First-principles data

Tl₂CuAuSe₄ [I4̄] / r2SCAN+rVV10 / field gradient Vzz (Au) -2.38 ×10²¹ V/m² / field gradient's asymmetry (Au) 0.00
Y₂ZnGe₂ [C2/m] / r2SCAN meta-GGA / field gradient Vzz (Zn) 2.12 ×10²¹ V/m² / quadrupole coupling size (Zn) 6.26 MHz / highest NQR line (Zn) 1.75 MHz
Rb₂Ag₂UTe₄ [C2/m] / r2SCAN+rVV10 / field gradient Vzz (Rb) -1.45 ×10²¹ V/m² / field gradient's asymmetry (Rb) 0.10 / quadrupole coupling size (Rb) 4.67 MHz / highest NQR line (Rb) 2.34 MHz / field gradient Vzz (Ag) -1.11 ×10²¹ V/m² / field gradient's asymmetry (Ag) 0.72
ZrIrZn [Cmcm] / r2SCAN meta-GGA / field gradient Vzz (Ir) 2.34 ×10²¹ V/m² / field gradient's asymmetry (Ir) 0.09
BaMgIrGa2 [P4/mmm] / r2SCAN meta-GGA / field gradient Vzz (Ba) -0.15 ×10²¹ V/m² / quadrupole coupling size (Ba) 0.852 MHz / highest NQR line (Ba) 0.426 MHz
Sc3ZrIr [C2/m] / r2SCAN meta-GGA / field gradient Vzz (Ir) 9.20 ×10²¹ V/m² / field gradient's asymmetry (Ir) 0.92
Hg3In2S6 [R3] / r2SCAN+rVV10 / field gradient Vzz (Hg) -19.8 ×10²¹ V/m² / field gradient's asymmetry (Hg) 0.41 / quadrupole coupling size (Hg) 185 MHz / highest NQR line (Hg) 95.2 MHz
BaPtCuGa [R3m] / r2SCAN meta-GGA / field gradient Vzz (Pt) 30.4 ×10²¹ V/m² / field gradient's asymmetry (Pt) 0.00
La₉Sn₃N₂ [P3̄m1] / r2SCAN meta-GGA / field gradient Vzz (N) -0.07 ×10²¹ V/m² / quadrupole coupling size (N) 0.035 MHz / highest NQR line (N) 0.026 MHz
K₈Au₂O₃ [C2/m] / r2SCAN+rVV10 / field gradient Vzz (Au) 2.11 ×10²¹ V/m² / field gradient's asymmetry (Au) 0.89 / quadrupole coupling size (Au) 27.9 MHz / highest NQR line (Au) 15.7 MHz
YIrPtSi₂ [P4/nmm] / r2SCAN meta-GGA / field gradient Vzz (Ir) 2.31 ×10²¹ V/m² / field gradient's asymmetry (Ir) 0.00 / quadrupole coupling size (Ir) 45.5 MHz / highest NQR line (Ir) 22.7 MHz
PbIrF₇ [P1̄] / r2SCAN+rVV10 / field gradient Vzz (Ir) 37.7 ×10²¹ V/m² / field gradient's asymmetry (Ir) 0.14 / quadrupole coupling size (Ir) 743 MHz / highest NQR line (Ir) 373 MHz
Mg2Pt2Al [C2/c] / r2SCAN meta-GGA / field gradient Vzz (Pt) -37.3 ×10²¹ V/m² / field gradient's asymmetry (Pt) 0.38
PdCu₃Au₃ [R3̄] / r2SCAN meta-GGA / field gradient Vzz (Au) 1.96 ×10²¹ V/m² / field gradient's asymmetry (Au) 0.82 / quadrupole coupling size (Au) 25.9 MHz / highest NQR line (Au) 14.3 MHz
CuAuO₂ [C2/m] / r2SCAN meta-GGA / field gradient Vzz (Au) -27.5 ×10²¹ V/m² / field gradient's asymmetry (Au) 0.35
Tl3AcOs2O9 [P-3m1] / r2SCAN meta-GGA / field gradient Vzz (Os) 5.18 ×10²¹ V/m² / field gradient's asymmetry (Os) 0.06 / quadrupole coupling size (Os) 108 MHz / highest NQR line (Os) 53.8 MHz
SrPt₂Ga [R3̄m] / r2SCAN meta-GGA / field gradient Vzz (Pt) -17.6 ×10²¹ V/m² / field gradient's asymmetry (Pt) 0.25
TiNiRhPt [Pmmm] / r2SCAN meta-GGA / field gradient Vzz (Pt) 11.9 ×10²¹ V/m² / field gradient's asymmetry (Pt) 0.57
CsHgSbCl₆ [P312] / r2SCAN+rVV10 / field gradient Vzz (Hg) 0.161 ×10²¹ V/m² / field gradient's asymmetry (Hg) 0.00
La₂CuIrO₆ [C2/m] / r2SCAN+U / field gradient Vzz (Ir) -28.1 ×10²¹ V/m² / field gradient's asymmetry (Ir) 0.12 / quadrupole coupling size (Ir) 554 MHz / highest NQR line (Ir) 277 MHz
PtAgAu4 [Cmc21] / r2SCAN meta-GGA / field gradient Vzz (Pt) -4.45 ×10²¹ V/m² / field gradient's asymmetry (Pt) 0.37
RbIrPbH6 [P3m1] / r2SCAN meta-GGA / field gradient Vzz (Ir) -7.95 ×10²¹ V/m² / field gradient's asymmetry (Ir) 0.00
CuCoIrS₄ [Imma] / r2SCAN meta-GGA / field gradient Vzz (Ir) -12.7 ×10²¹ V/m² / field gradient's asymmetry (Ir) 0.30 / quadrupole coupling size (Ir) 250 MHz / highest NQR line (Ir) 127 MHz
Ta₄Nb₅Au [P4/mmm] / r2SCAN meta-GGA / field gradient Vzz (Au) -14.9 ×10²¹ V/m² / field gradient's asymmetry (Au) 0.00 / quadrupole coupling size (Au) 197 MHz / highest NQR line (Au) 98.6 MHz
MnRhIr2 [P4/mmm] / r2SCAN meta-GGA / field gradient Vzz (Ir) -4.10 ×10²¹ V/m² / field gradient's asymmetry (Ir) 0.53 / quadrupole coupling size (Ir) 80.8 MHz / highest NQR line (Ir) 42.3 MHz
CaAc2IrO6 [P21/c] / r2SCAN meta-GGA / field gradient Vzz (Ir) -31.6 ×10²¹ V/m² / field gradient's asymmetry (Ir) 0.73 / quadrupole coupling size (Ir) 623 MHz / highest NQR line (Ir) 338 MHz
Ba₃IrZn₂ [Pnma] / r2SCAN meta-GGA / field gradient Vzz (Ir) 15.2 ×10²¹ V/m² / field gradient's asymmetry (Ir) 0.08 / quadrupole coupling size (Ir) 299 MHz / highest NQR line (Ir) 150 MHz
LaY2Pt [Pnma] / r2SCAN meta-GGA / field gradient Vzz (Pt) 37.2 ×10²¹ V/m² / field gradient's asymmetry (Pt) 0.54
SrPtIn5 [P4/mmm] / r2SCAN meta-GGA / field gradient Vzz (Pt) 0.87 ×10²¹ V/m² / field gradient's asymmetry (Pt) 0.00
ordered Hf₀.₅Zr₁.₅C [P3̄m1] / r2SCAN meta-GGA / field gradient Vzz (Hf) 1.76 ×10²¹ V/m² / quadrupole coupling size (Hf) 144 MHz / highest NQR line (Hf) 30.8 MHz / field gradient Vzz (Zr) 1.48 ×10²¹ V/m² / field gradient's asymmetry (Zr) 0.65 / quadrupole coupling size (Zr) 6.31 MHz
Rb₂HgO₂ [I4/mmm] / r2SCAN meta-GGA / field gradient Vzz (Hg) -80.7 ×10²¹ V/m² / field gradient's asymmetry (Hg) 0.00
Ba₅Pt₂Ag [I4/mcm] / r2SCAN meta-GGA / field gradient Vzz (Pt) -12.5 ×10²¹ V/m² / field gradient's asymmetry (Pt) 0.42